Crystal; System; Method; Remark; Nuclear quadrupole coupling constant C_Q of ¹⁷O [MHz]; EFG asymmetry parameter η
amorphous InGaZnO4; "O atom (bonded to 2 In, 1 Ga and 1 Zn; 3.11 Å from the defect) at an O vacancy holding two H (charge +2; as one H on metal and a hydroxyl; the missing O was bonded to 2 In, 1 Ga and 1 Zn; nearest metals Ga at 2.0 Å, In at 2.2 Å, Zn at 2.5 Å, In at 2.5 Å and Zn at 3.2 Å)"; r2SCAN; "such values missed their lab check; a learned potential made the glass"; -1.56; 0.87